Simulation summary

Q: What does DFT (r2SCAN) give for Pd7SnAs2 [I4/mmm]?
A: The absorption cross section per particle volume (C$_{abs}$/V) for a small sphere immersed in water, 400 to 700 nm is 22 μm²/μm³ and the absorption cross section per particle volume (C$_{abs}$/V) for a small sphere immersed in water, 700 to 1350 nm is 4.7 μm²/μm³.

Task: estimate the DFT (r2SCAN) result for intermetallic Sr$_3$Ga$_8$Al$_3$ [No. 71].
Answer: absorption cross section per particle volume (C$_{abs}$/V) for a small sphere immersed in water, 400 to 700 nm 10 μm²/μm³ and absorption cross section per particle volume (C$_{abs}$/V) for a small sphere immersed in water, 700 to 1350 nm 4.4 μm²/μm³

Task: estimate the DFT (r2SCAN) result for Sc2CSb [P63/mmc].
Answer: absorption cross section per particle volume (C$_{abs}$/V) for a small sphere immersed in water, 400 to 700 nm 19 μm²/μm³ and absorption cross section per particle volume (C$_{abs}$/V) for a small sphere immersed in water, 700 to 1350 nm 4.2 μm²/μm³

Q: What does DFT (r2SCAN) give for ThPt2 [I4/mmm]?
A: The absorption cross section per particle volume (C$_{abs}$/V) for a small sphere immersed in water, 400 to 700 nm is 9.2 μm²/μm³ and the absorption cross section per particle volume (C$_{abs}$/V) for a small sphere immersed in water, 700 to 1350 nm is 5.6 μm²/μm³.

Q: What does DFT (r2SCAN) give for Pd3AgB [Pm-3m]?
A: The absorption cross section per particle volume (C$_{abs}$/V) for a small sphere immersed in water, 400 to 700 nm is 19 μm²/μm³ and the absorption cross section per particle volume (C$_{abs}$/V) for a small sphere immersed in water, 700 to 1350 nm is 3.6 μm²/μm³.

Q: What does DFT (r2SCAN) give for intermetallic Sr$_3$Pt$_3$Sn [No. 63]?
A: The absorption cross section per particle volume (C$_{abs}$/V) for a small sphere immersed in water, 400 to 700 nm is 25 μm²/μm³ and the absorption cross section per particle volume (C$_{abs}$/V) for a small sphere immersed in water, 700 to 1350 nm is 7.4 μm²/μm³.

Q: What does DFT (r2SCAN) give for intermetallic RhPdCuSn [No. 216]?
A: The absorption cross section per particle volume (C$_{abs}$/V) for a small sphere immersed in water, 400 to 700 nm is 24 μm²/μm³ and the absorption cross section per particle volume (C$_{abs}$/V) for a small sphere immersed in water, 700 to 1350 nm is 7.4 μm²/μm³.

Q: What does DFT (r2SCAN) give for intermetallic Ga$_4$SnBi [No. 216]?
A: The absorption cross section per particle volume (C$_{abs}$/V) for a small sphere immersed in water, 400 to 700 nm is 2.8 μm²/μm³ and the absorption cross section per particle volume (C$_{abs}$/V) for a small sphere immersed in water, 700 to 1350 nm is 0.82 μm²/μm³.